First-principles data

According to r2SCAN+rVV10, Ba3Sb2 (R-3c) has an average electron effective mass of 0.28 m_e. According to r2SCAN meta-GGA, Tl3Sc2SbS6 (C2/m) has an average electron effective mass of 0.29 m_e. At the r2SCAN+U level, Ba1 Ni1 O5 Y2 (#71) shows an average electron effective mass of 0.79 m_e. According to r2SCAN meta-GGA, Li1 O8 Sb1 Ta2 (#65) has an average electron effective mass of 0.95 m_e. According to r2SCAN+rVV10, Au1 Ga5 Te8 (#111) has an average electron effective mass of 0.22 m_e. According to r2SCAN meta-GGA, K2 O8 V2 Zr1 (#147) has an average electron effective mass of 2.50 m_e. According to r2SCAN+U, Co8O2(TeO6)(AsO4)2 (P21/c) has an average electron effective mass of 0.57 m_e. At the r2SCAN+rVV10 level, Ba1 Sb2 Te4 (#43) shows an average electron effective mass of 0.74 m_e.